DFT results

Calculations on SrNiSnN (P4/nmm) with r2SCAN+rVV10 yield a theoretical bandgap of 0.00 eV.
With r²SCAN, we obtain for NbMo₂Si₆ (C222) (remark: without LO-TO splitting) a highest phonon wavenumber at q = 0 (without LO–TO splitting) of 424 cm-1.
With PBEsol, we obtain for CdHg₂ZnS₄ (I4̄2m) a hole effective mass (harmonic mean over directions) of 0.126 m0, a VRH shear modulus G of 19.78 GPa, a modulus of elasticity (Hill average) of 53.86 GPa, an elastic stiffness constant C11 of 80.48 GPa and an elastic stiffness constant C12 of 57.65 GPa.
Calculations on SrMoIr (P4/nmm) with r²SCAN yield a ρλ along the c-axis of 87.05 10⁻¹⁶ Ω m².